First-principles data

With ωB97M(2)//PBE0-D3(BJ), we obtain for the gas-phase reaction Mg(acnac)2 → Mg(acnac) + acnac (acnac: 4-methylamino-3-penten-2-onato) (remark: not checked against measurements) a bond dissociation enthalpy (BDE) at 298 K of 485.8 kJ mol⁻¹. Calculations on the gas-phase reaction Si(CH3)2(N(CH3)2)2 + Si(OH)(OSiH3)3 → Si(OH)(CH3)2(N(CH3)2) + Si(OSiH3)3(N(CH3)2) (second reactant: a molecular model of a lone silanol; surface modeled: silica) with ωB97M-V//ωB97X-D3(BJ) yield an Eckart tunneling coefficient of the highest-lying transition state at 100 °C of 1, an Eckart tunneling coefficient of the highest-lying transition state at 200 °C of 1, an Eckart tunneling coefficient of the highest-lying transition state at 300 °C of 1 and an Eckart tunneling coefficient of the highest-lying transition state at 400 °C of 1. With r²SCAN, we obtain for an ordered alloy with Al on 1 of 16 Si sites in Si [Fd-3m] (neutral Si15Al cell of symmetry F-43m, in tension along [111], other stresses relaxed) a transverse strain along [1-10] at 15% tensile strain of -2.2 %, a transverse strain along [1-10] at 17.5% tensile strain of -2.3 %, a transverse strain along [1-10] at 18.8% tensile strain of -2.4 %, a transverse strain along [1-10] at 20% tensile strain of -2.5 %, a transverse strain along [1-10] at 21.2% tensile strain of -2.6 % and a transverse strain along [1-10] at 22.5% tensile strain of -2.6 %. With HSE06, we obtain for Y on Hf's site near the interface of monoclinic HfO2(001) on amorphous SiO2 (site 0.9 Å inside monoclinic HfO₂, counted from interface 2, coordinated to 7 O) (remark: one site in one model; shallow levels aren't counted) a favoured charge state with the Fermi level at the valence band edge of monoclinic HfO₂ of 1 e and a thermodynamically stable charge q with EF at EC of monoclinic HfO₂ of -1 e. Calculations on the gas-phase ion-pair formation e⁻ + AlCpMe2 → AlMe2⁺ + Cp⁻ + e⁻ with PBE0-D3(BJ)//ωB97X-D3(BJ) (remark: not checked against measurements) yield a thermodynamic threshold energy at 0 K of 7.78 eV. With r2SCAN+rVV10, we obtain for an m-Hf₀.₅Zr₀.₅O₂ (001) slab in vacuum (P21/c, 6 cation layers) (Hf and Zr ordered in alternating planes, 2 × (O → NH) per face per 27 Å² surface cell) (remark: not checked against measurements) a tensile surface stress along the 5.11 Å in-plane lattice vector (compression negative) of -1.49 N/m, a surface stress in the in-plane direction orthogonal to the 5.11 Å edge of the surface cell (positive values tensile) of 1.28 N/m and an unsigned shear surface stress along the cell's 5.11 Å side of 3.25 N/m. With harmonic transition-state theory on r2SCAN+rVV10//rev-vdW-DF2, we obtain for the dissociation step SiCl₂CH₃(a) → CH₃(a) + SiCl₂(a) on the Si-terminated C49-TiSi₂(021) slab (bulk cell with a < c < b) (remark: the same calculation in rev-vdW-DF2 missed its lab check on barriers) a log10 of the rate constant of the forward reaction in s⁻¹ at 200 °C of -2.2, a log10 of the rate constant of the forward reaction in s⁻¹ at 300 °C of 0.4, a log10 of the rate constant of the forward reaction in s⁻¹ at 400 °C of 2.2 and a log10 kb (s⁻¹ per site, unit coverages) at 300 °C of -2.3. With a collision-limit estimate on PBE0-D3(BJ) with Lindemann falloff, we obtain for the gas-phase reaction Al(CH3CH(CH2)CH3)2(acac) → Al(CH3CH(CH2)CH3)(CH3CHCH2)(acac) + CH3 (acac: acetylacetonate) (remark: not checked against measurements) a log10 of an upper bound on the rate constant in s⁻¹ at 300 °C, in 100 Pa of N₂ of -10.2. Calculations on hexagonal tungsten carbide(10-10) surface [No. 187] (WC-type structure, 17.7 Å slab, relaxed in the 1×1 cell, cut between atomic planes 1.68 Å apart, with C outermost on one side and W on the other, on the side cut with C outermost, for the C atom 2.32 Å below the outermost atom) with r²SCAN yield an out-of-plane displacement Δz from the bulk site (positive outward) of -0.01 Å, a lateral atomic relaxation from the bulk-truncated position of 0.00 Å, a QTAIM atomic charge of -1.42 e and a nearest C–W separation of 2.194 Å. With ωB97M-V without VV10//ωB97X-D3(BJ), we obtain for gaseous BCl3(thf) (name: trichloro(tetrahydrofuran)boron) a μ of 7.17 D. Calculations on the reaction O-H* + HfCp(NMe2)3 → O-Hf(C5H5)(NMe2)2* + HNMe2 (HfCp(NMe2)3 = (cyclopentadienyl)tris(dimethylamido)hafnium) at a full inhibitor layer of 1,2,4-triazole (bound by triazole + OH* → C2H2N3* + H2O; 3.4 per nm²), less one molecule per cell, on amorphous SiO₂ film surface with an areal OH density of 4.1/nm² (1.45 nm² periodic slab model) with rev-vdW-DF2//r2SCAN+rVV10 (remark: not checked against measurements; from a constrained structure, not a true saddle; one patch of a glass that a learned potential made; the slab has a lower form) yield an ETS relative to the separated reactants of -0.35 eV, an activation energy from the adsorbed state of 0.51 eV and an ETS(inhibited) − ETS(uninhibited), each at its best site of 1.12 eV. With LAK on r2SCAN geometries, we obtain for an O atom (of a hydroxyl; neighbours Ga at 1.96 Å (which has 5 O), Ga at 2.12 Å (4 O); H at 0.967 Å; 0.97 Å from the defect) at interstitial H (charge -1; as a hydroxyl; nearest metals Ga at 2.4 Å, Ga at 2.7 Å, Ga at 3.6 Å, Ga at 3.7 Å and Ga at 3.7 Å) in Ga₂O₃ with an amorphous structure (remark: such values missed their lab check; a learned potential made the glass; metals trap two of the electrons, and in HSE06 such forms are almost never as stable as charge +1) an electric quadrupole coupling constant C_Q of the O-17 nucleus of -7.52 MHz and an asymmetry parameter η of the electric field gradient tensor of 0.47. With r2SCAN+rVV10//rev-vdW-DF2, we obtain for the reaction Al(N(CH3)2)* → Al* + N(CH3)2* on Al/Ni-terminated NiAl(110) precovered with 6.4 O per nm² (periodic surface cell of 0.94 square nanometres) (remark: this method puts whole depositions too far uphill; the search may have missed a lower arrangement of the layer) a reaction energy relative to isolated adsorbed species, without coadsorbate interactions of 0.98 eV. Calculations on one CO2 molecule in amorphous SiO₂ (OH/Si = 1/6, modeled as Si₃₆O₇₅H₆) (one cell, at the bottleneck, ring composition Si10O10, d(center–nearest atom, pristine glass) = 1.91 Å, contact d_min = 2.18 Å (O···H)) with rev-vdW-DF2 on r2SCAN+rVV10 geometries (remark: not checked against measurements; the glass is a bond-switching model) yield a permeation barrier (highest point on the lowest-barrier path through the glass, relative to the free gas) of 1.15 eV and a diffusion barrier (highest point on the lowest-barrier path through the glass, relative to the lowest-energy site) of 1.46 eV. Calculations on the [001] symmetric tilt GB Σ13(320) of fcc-Al with r²SCAN yield a largest interstitial site radius, taken to the nearest atomic centre rather than the atom's surface of 2.29 Å. With optB88-vdW//rev-vdW-DF2, we obtain for MoCl₂* on I-precovered Mo(110), 6.2 I nm⁻² (periodic surface cell of 1.12 square nanometres) (remark: the same calculation in rev-vdW-DF2 missed its lab check on clean surfaces) a formation energy relative to Mo(s), HCl(g) and H₂(g) of -1.38 eV and a change in adsorption energy relative to the clean surface (positive = weaker binding) of 1.72 eV. Calculations on the gas-phase reaction GaF3(OH2) → GaF3 + H2O with CCSD(T)//PBE0-D3(BJ) yield a bond dissociation enthalpy (BDE) at 298 K of 102.9 kJ mol⁻¹. Calculations on the reaction C4H12NSi* + H2 → C4H13NSi + H* at a full inhibitor layer of bis(dimethylamino)dimethylsilane (bound by SiMe2(NMe2)2 + H* → SiC4H12N* + C2H7N; 2.3 per nm²) on monoclinic ZrO₂(-111), hydroxylated (4.5 bridging OH per nm²) (1.33 nm² periodic slab model) with HSE06-D3(BJ)//r2SCAN+rVV10 (remark: r2SCAN+rVV10 missed its lab check on layers' densities and losses; a higher saddle may lie on the way) yield an activation energy from the adsorbed state of 1.78 eV and an ETS relative to the separated reactants of 1.64 eV. Calculations on rs-ZnO with 16.7 cation% Be (no applied stress, one SQS realization with cell contents Zn₄₀Be₈O₄₈) with r2SCAN+rVV10 yield an average volume per cation of 19.00 Å³. With r2SCAN on HSE06 geometries, we obtain for a N-for-O substitution adjacent to an interstitial H atom in m-hafnium oxide (charge -1, spin 1/2, on the O site with 3 Hf at a mean 2.08 Å, about C1 symmetry, nucleus: Hf with 7 O at 2.06 to 2.24 Å, 3.38 Å from the atom with the most spin) (remark: this charge is never the stable one) a spin-up minus spin-down electron count in the atom's Voronoi cell of 0.037 electrons. With HSE06, we obtain for interstitial W in diamond-cubic Ge [Fd-3m] (remark: this charge state isn't settled) a nearest-neighbour W–Ge distance, charge state +2 of 2.48 Å. Calculations on interstitial H in amorphous In-Ga-Zn oxide (In:Ga:Zn = 1:4:1) (mean over samples) with HISS (remark: a learned potential made the glass; not checked against measurements) yield a conduction band minimum minus the (+1/-1) transition level from the lowest formation energy over sites in each charge state (only the hydride included for -1) of -0.13 eV. Calculations on an antiparallel bilayer of ZrSe2 on GaSe sliding from AbbA BaC to AbbA CbA stacking (sites lettered from the bottom, anions in capitals, strained to a common lattice) with LDA (remark: not checked against measurements; the LDA lacks long-range dispersion) yield an interlayer binding energy (in AbbA CbA stacking) of 12.63 meV/Å². Calculations on Sb on Al's site in Al7BN8 [Cm] (an ordered alloy, on the 4b site with 4 N neighbours at a mean 1.90 Å) with DD-RSH-CAM (remark: the carriers may be the host's own; a charge may not be stable) yield a (2-/3-) thermodynamic transition level above the valence band edge of 5.46 eV and a (2-/3-) thermodynamic transition level below the conduction band edge of 0.46 eV.